{"compound": "Sr3CaSn2", "space_group": "P42/mcm", "method": "r2SCAN meta-GGA", "density [g/cm³]": 3.65, "energy above competing phases [meV/atom]": 51, "cohesive energy [eV/atom]": 3.06}
{"compound": "Cu2WO5", "space_group": "P-1", "method": "r2SCAN meta-GGA", "density [g/cm³]": 7.11, "energy above competing phases [meV/atom]": 60, "cohesive energy [eV/atom]": 5.22}
{"compound": "thorium nickel antimonide ThNiSb", "space_group": "P-62m", "method": "r2SCAN meta-GGA", "density [g/cm³]": 10.07, "cohesive energy [eV/atom]": 5.05, "states at Fermi level [per eV per atom]": 0.928}
{"compound": "lanthanum titanium nitride La3Ti2N6", "space_group": "I4/mmm", "method": "r2SCAN meta-GGA", "density [g/cm³]": 6.19, "cohesive energy [eV/atom]": 6.17, "states at Fermi level [per eV per atom]": 0.24}